Simulation summary

## (001)-oriented Pd3Ag2Sn surface [P2/m, monoclinic], 20.8 Å thick
HSE06 results
density of states within about 0.2 eV of the Fermi energy: 0.261 states/eV per atom

## IrPt3 [P4/nmm], (100) surface, 6.9 Å film
PBEsol results
density of states within about 0.2 eV of the Fermi energy: 1.631 states/eV per atom